BeZnO2 (I-42d, No. 122) | PBEsol, with HSE06's band energies | acoustic phonons' share of the electrons' resistance, to the nearest 5%: 10 % | momentum relaxation time of electrons: 43 fs | electron mobility from full matrix elements, along the best axis: 200 cm²/(V s) | size of the Seebeck coefficient with 10¹⁸ electrons per cm³, by that model: 320 μV/K | electrons' density-of-states mass on HSE06's bands: 0.39 mₑ | electron mobility in the basal plane, where the crystal is tetragonal, trigonal or hexagonal: 200 cm²/(V s)